{"formula": "ordered Ge1.5Si1.5N4", "sg": "P3, trigonal", "case": "neutral H in an interstitial position, 28-atom host supercell, chemical potentials taken from the elemental phases", "xc": "PET-OMat-S (machine-learned potential)", "formation energy [eV]": 0.80}
{"formula": "N2OSi2", "case": "(110) slab, ~14 Å thick, outermost N replaced by As", "xc": "revPBE+D3", "theoretical band gap [eV]": 0.94}
{"formula": "Al4CuRu", "sg": "R-3m, rhombohedral", "case": "neutral Ru vacancy, 24 atoms per supercell", "xc": "GGA-PBEsol", "electronic density of states near the Fermi level (within about 0.4 eV) [states/eV per atom]": 0.383}
{"formula": "Li4NH", "sg": "I41/a", "case": "(001) surface, 12.3 Å film", "xc": "PBE+D4", "electron affinity (EA) [eV]": 1.27}